Simulation summary

Crystal & Space group & Case & Theory & Remark & Result \\
\hline
tetragonal Cs4O5At & I4 & neutral Cs vacancy defect, periodic cell with 30 atoms & DFT-HSE06 & doubtful: the average over energy may be far from the value at the Fermi level itself, and can even change the other way & density of states within about 0.4 eV of the Fermi energy 0.264 states/eV per atom \\
monoclinic Y8SbB18 & C2/m & closely spaced impurity pair & r2SCAN+SOC & - & density of states within about 0.4 eV of the Fermi energy 0.242 states/eV per atom \\
Cu3AsS2Se2 & Fmm2 & - & SOGGA & - & density of states within about 0.4 eV of the Fermi energy 0.329 states/eV per atom \\
rhombohedral V3WSeTe7 & R3m & neutral vanadium vacancy defect (site 2 of 3), periodic cell with 36 atoms & DFT-HSE06 & doubtful: the cells may be in different spin or electronic states, so their differences needn't come from the stated change & density of states within about 0.4 eV of the Fermi energy 0.185 states/eV per atom; near-EF spin polarization 4.35 %; total spin magnetic moment of the cell 8.04 μ_B; maximum site-projected spin moment 1.518 μ_B \\
YSc2Zn & P4/mmm & - & DFT-HSE06 & - & density of states within about 0.4 eV of the Fermi energy 0.855 states/eV per atom \\
Ti2CO & I41/amd & P substituting for C, 1 in 8 & OFR2 & - & density of states within about 0.4 eV of the Fermi energy 0.410 states/eV per atom \\
triclinic ordered InGa0.5Al0.5NP & P1 & - & DFT-PBEsol & doubtful: it relaxed to a cell whose proportions differ from the given one's by over 8% & density of states within about 0.4 eV of the Fermi energy 0.063 states/eV per atom; energy relative to the composition-weighted average of In3AlN2P2 and Ga3AlN2P2 in their Cm forms -10.02 meV atom⁻¹ \\
tetragonal Zr2Sr2Sb2OF2 & I4/mmm & neutral Sr vacancy defect, periodic cell with 36 atoms & optB88-vdW & - & density of states within about 0.4 eV of the Fermi energy 0.307 states/eV per atom \\